Computed values

AlPd3Ag5 (Imm2) by DFT (LDA) -> near-Fermi-level density of states (DOS, window half-width ≈ 0.4 eV) 0.303 states/eV per atom
SnTiSrBaO6 (F-43m) by mBJ -> computed E_gap 3.5 eV
Zn3Au2Sc2 (C2/m) by DFT-HSE06 -> near-Fermi-level density of states (DOS, window half-width ≈ 0.2 eV) 0.396 states/eV per atom
In3Sc5N8 (Fmm2), point defect N_i^0, 48 atoms per supercell by r²SCAN+D3(BJ)-ATM -> computed HOMO-LUMO energy gap ΔEHL 0.725 eV
HfZrTiS6, sheet by DFT (LDA) -> ionization energy 6.4 eV
Ag6Al (R-3) by DFT-r2SCAN -> volume 17 Å3/atom
TiZr4N5 (I4/m) by r²SCAN+SOC -> near-Fermi-level density of states (DOS, window half-width ≈ 0.2 eV) 0.390 states/eV per atom
Al3Ga4Ag (C2/m), (010) facet, d_slab = 5.8 Å by DFT-r2SCAN -> mean nearest-neighbour (NN) spacing 2.622 Å, distance between the top and bottom atomic planes of the slab 4.366 Å, separation of the closest pair of atoms 2.580 Å
Hf3N (P6_322), point defect Sn_Hf, 1 of 18 replaced by HISS -> near-Fermi-level density of states (DOS, window half-width ≈ 0.4 eV) 0.284 states/eV per atom
InNaK2Br4 (P2/m), point defect Pb_In, 1 of 4 replaced by DD-r²SCANH -> computed HOMO-LUMO energy gap ΔEHL 2.853 eV, net spin magnetisation per cell 1 Bohr magnetons, largest single-site spin moment (m_max) 0.441 Bohr magnetons
Y2H2ClI3 (P3m1), point defect Se_Cl, 1 of 4 replaced by SCAN+rVV10 -> substitution energy 3.0 eV
MnTlLi2Br6 (P-1), point defect V_Br^0 (site 3 of 3), 30-site supercell, all Δμ = 0 relative to the elemental phases by WC (remark: doubtful: it includes the strain energy of another functional's geometry) -> formation enthalpy 1.2 eV
Al3NiCoRh (P3m1), point defect In_Al (next to 6 Al, 3 Co, 2 Ni and 3 Rh), In doping level: 16.7% by DFT-PBEsol -> near-Fermi-level density of states (DOS, window half-width ≈ 0.4 eV) 0.555 states/eV per atom, spin polarisation near the Fermi level -3.88 %, largest single-site spin moment (m_max) 0.631 Bohr magnetons
Rh6Sc2B (Fm-3m), point defect V_Sc^0, 36-site supercell, all Δμ = 0 relative to the elemental phases by SCAN+rVV10 (remark: doubtful: it includes the strain energy of another functional's geometry) -> formation enthalpy 6.2 eV
PbSnS2, (10-10) film, about 8 Å thick ({211} on the underlying cubic axes) by N12-SX -> ionization energy 4.5 eV
AgMnInTe3 (P1) by DFT-PBEsol -> largest single-site spin moment (m_max) 4.132 Bohr magnetons